When LiBaBi (Pnma, orthorhombic) is calculated with r2SCAN+rVV10, the density ρ is 6.12 g/cm³, the energy above the convex hull of competing phases is -68 meV atom⁻¹ and the cohesive energy (E_coh) is 3.16 eV per atom.

We ran DFT (r2SCAN) on LiIn2SbO6 (Pmn21, orthorhombic) and found that its electron effective mass for density of states calculations is 0.30 m0, its m*_e along the lightest axis is 0.27 m0, its electron effective mass in the heaviest direction is 0.36 m0, its vertical energy gap from the conduction band edge to the next band up is 3.15 eV, its hole density-of-states effective mass is 4.18 m0 and its minimum eigenvalue of the hole effective-mass tensor is 1.18 m0.